Computed values

Calculations on a C atom (in C2H3O; bonded to O and C, and to O of the surface) of reacted acetic acid (split into C2H3O (on O and Pt) and OH (on Pt)) on (111) surface of platinum with 25% of its fcc hollows occupied by oxygen in a 2×2 superstructure (coverage 0.94 per nm²) with PBEsol ΔSCF on r2SCAN+rVV10 geometries (remark: other products may be lower) yield a C 1s binding energy (referenced to the Fermi level, calibrated to one measured line) of 286.92 eV. Calculations on a C atom (bonded to 3 H and N; one of 3 alike) of intact adsorbed NMe3 on monoclinic HfO$_{2}$($\bar{1}$11) fluorinated to 18.3 F atoms/nm² (coverage 0.76 per nm²) with r2SCAN ΔSCF on r2SCAN+rVV10 geometries (remark: its lab check passed, but had no case like this; the surface is metastable, as it has a lower form; a bond of the surface opens) yield a C 1s core-level binding energy (CLBE, from the surface's pre-adsorption vacuum level, aligned to one measured peak) of 292.05 eV. With r2SCAN ΔSCF on r2SCAN+rVV10 geometries, we obtain for a C atom (in C2H5S; bonded to 3 H and C) of reacted EtSH (split into C2H5S (on Zr) and H (on O)) on bare m-ZrO$_{2}$(001) surface (coverage 0.93 per nm²) (remark: its lab check passed, but had no case like this; the surface is metastable, as it has a lower form; other products may be lower) a C 1s core-level binding energy (CLBE, from the surface's pre-adsorption vacuum level, aligned to one measured peak) of 289.94 eV. With PBEsol ΔSCF on r2SCAN+rVV10 geometries, we obtain for a C atom (in C2H6N; bonded to 3 H and N; one of 2 alike) of the adsorbed product of the step Ta(NMe2)5 → Ta(NMe2)4* + NMe2* on clean Ir(111) (coverage 0.98 per nm²) (remark: its lab check passed, but had no case like this; the product may have lower forms) a C 1s binding energy (referenced to the Fermi level, calibrated to one measured line) of 284.92 eV.